First-principles data

* clean TiN(100) surface, bis(ethylcyclopentadienyl)ruthenium adsorbed on a full inhibitor layer of 1,2-ethanedithiol (bound by ethanedithiol → C2H5S2* + ½ H2; 3.4 per nm²), less one molecule per cell,, 1.78 nm² surface unit cell: r2SCAN+rVV10 (remark: the reference layer relaxed to a lower form) shortest distance from the molecule's C to the surface's Ti 2.83 Å, Δz of the precursor's Ru from the undisturbed layer's top heavy atom, positive above it 0.9 Å, net molecular charge in the adsorbed state (Bader partitioning) -0.06 e